Computed values

Calculations on a Ga atom (bonded to 4 O; 2.70 Å from the defect) at an O vacancy holding one H (charge -1; as H on metal; the missing O was bonded to 2 In and 1 Ga; nearest metals In at 1.6 Å, In at 2.0 Å, In at 2.9 Å, In at 3.5 Å and Ga at 3.5 Å) in amorphous InGaZnO4 of low density (5.24 g/cm³) with LAK on r²SCAN geometries (remark: such values missed their lab check; a learned potential made the glass; metals trap two of the electrons, and in HSE06 such forms are almost never as stable as charge +1) yield a ⁷¹Ga quadrupole coupling C_Q (eQV_zz/h) of 8.9 MHz.